In the lab, the (111) surface of Ag (Fm-3m) shows a work function of 4.5 eV (single crystal, (111) face, 298 K, UPS secondary electron cutoff). 3C-Ag (111) (film 7.2 angstroms in thickness) was studied in PBE, where its work function equals 4.59 eV.

Within WC, Ru2N (11-20) (space group R-3m) (film 5.4 angstroms in thickness) is found to have a work function of 5.51 eV.

MnCoAlSi (110) (space group F-43m) (film 5.9 angstroms in thickness) was studied in PBEsol (remark: doubtful), where its work function equals 4.88 eV.

Within RPBE, ordered Ta0.5Nb0.5Te4 (100) (space group P422) (film 19.4 angstroms in thickness) is found to have a work function of 4.62 eV.

Within PBE+D3(BJ), a 2D slab of NiSePS2 (space group C2) (1-layer) is found to have a work function of 5.04 eV.

Within PBEsol, tetragonal PdF2 (100) (film 7.2 angstroms in thickness) is found to have a work function of 6.62 eV.

Within PBE, a (010) film of TiSi2 (about 8 Å thick, with Ge for the outermost Si) is found to have a work function of 4.49 eV.

Within LDA, orthorhombic MnP (001) (film 11.7 angstroms in thickness) is found to have a work function of 5.03 eV.

Within PBE, NiCuAl2 (110) (space group P4/mmm) (film 10.2 angstroms in thickness) is found to have a work function of 4.63 eV.

half-Heusler VFeSb (110) (film 8.1 angstroms in thickness) was studied in PBE (remark: doubtful), where its work function equals 4.25 eV.

Within PBE, LiMg2 (10-10) (space group R32) (film 4.7 angstroms in thickness) is found to have a work function of 3.29 eV.

The (010) surface of FeB-type TiSi (space group Pnma) (3.6 Å film) was studied in LDA, where its work function equals 4.48 eV.

TiVGe4 (110) (space group F222) (film 6.5 angstroms in thickness) was studied in rSCAN, where its work function equals 4.51 eV.

ordered PdGe0.5Si0.5 (100) (space group Pmma) (film 7.3 angstroms in thickness) was studied in PBEsol, where its work function equals 4.78 eV.

When CaB6 (Pm-3m) is measured, the work function is 2.86 eV (Richardson constant 2.6 A/cm2K2). Within LDA, the (110) surface of CaB6 (space group Pm-3m) (8.8 Å film) is found to have a work function of 5.37 eV.

Within PBEsol, TiS (10-10) (space group P6_3/mmc) (film 8.3 angstroms in thickness) is found to have a work function of 3.95 eV.

Within PBEsol, ThTl3 (111) (space group Pm-3m) (film 5.5 angstroms in thickness) is found to have a work function of 3.65 eV.

AgCu2Sn (100) (space group Pmn2_1) (film 6.7 angstroms in thickness) was studied in r2SCAN, where its work function equals 4.61 eV.

Li at the Cu position in a sheet of CuC2N2S2 (1 of 5 replaced) was studied in RPBE, where its work function equals 5.69 eV.

Within PBE, a sheet of SiTe2 is found to have a work function of 4.89 eV.

Ag2CuSn (100) (space group P2_1/m) (film 14.6 angstroms in thickness) was studied in PW91, where its work function equals 4.34 eV.

Within PBE, Cu2Sb (100) (space group P4/nmm) (film 4.0 angstroms in thickness) is found to have a work function of 4.78 eV.

Within PBE, TaSiC2 (11-20) (space group R3m) (film 4.8 angstroms in thickness) is found to have a work function of 4.45 eV.

Within PW91, SnSb (100) (space group P4/mmm) (film 9.3 angstroms in thickness) is found to have a work function of 4.11 eV.

Within rev-vdW-DF2, a 2D slab of HfVTe4 (space group P2/m) (2L) is found to have a work function of 5.10 eV.

B2 AuZn (110) (space group Pm-3m) (film 9.0 angstroms in thickness) was studied in r2SCAN, where its work function equals 4.73 eV.

Within optB88-vdW, the (100) surface of LaIrGe3 (space group I4mm) (8.8 Å film) is found to have a work function of 4.17 eV.

Within PBE, the (110) surface of MnS (space group Fm-3m) (10.1 Å film) is found to have a work function of 4.20 eV.

ordered PtGe0.5Si0.5 (010) (space group Pmc2_1) (film 18.3 angstroms in thickness) was studied in PBEsol, where its work function equals 4.63 eV.

Within r2SCAN, ordered TiSi0.5Ge0.5 (010) (space group C2/m) (film 7.3 angstroms in thickness) is found to have a work function of 4.16 eV.

Ta2WSi6 (001) (space group C222) (film 13.0 angstroms in thickness) was studied in PBEsol, where its work function equals 4.07 eV.

Within PBEsol, a thin (001)-oriented layer of Ti3O5 (thickness of about 10 Å, with substitution of the outermost Ti by W) is found to have a work function of 4.45 eV.